Simulation summary

Task: estimate the r²SCAN+rVV10 result for a substrate-free ZrO2 film 6 cation layers thick, cut parallel to the (100) plane of the monoclinic P21/c crystal (adsorbate density 2 H2O/28 Å² on each face) (remark: not checked against measurements; sensitive to the arrangement of H).
Answer: magnitude of the vacuum-level offset between the two faces 0.00 eV and ionization potential change ΔI compared with the bare slab (bulk valence band top to vacuum level, both faces averaged) -0.99 eV

Task: estimate the r²SCAN on r²SCAN+rVV10 geometries result for a free-standing (001) slab of tetragonal (P42/nmc) Hf0.5Zr0.5O2 with 6 cation layers (planes indexed in a 3.6 × 3.6 × 5.2 Å lattice, alternating hafnium and zirconium planes, NH replacing oxygen at 1 site(s) per 26 Å² on each face) (remark: not checked against measurements; sensitive to the arrangement of H).
Answer: magnitude of the vacuum-level offset between the two faces 0.00 eV

Q: What does HSE06 on r²SCAN+rVV10 geometries give for a free-standing (001) slab of tetragonal (P42/nmc) HfO2 with 4 cation layers (reference cell for hkl: 3.6 × 3.6 × 5.2 Å, adsorbate loading per face: 2 H2O per 25 Å²) (remark: not checked against measurements; the film left that phase as it relaxed, and what it became depends on the search; sensitive to the arrangement of H)?
A: The magnitude of the vacuum-level offset between the two faces is 0.00 eV.